Calculated properties

| Crystal | Symmetry | System | Functional | Surface formation energy [J m⁻²] |
|---|---|---|---|---|
| MgAl | Fd-3m | (001) surface, 10.6 Å film | MEAM (force field) | 0.71 |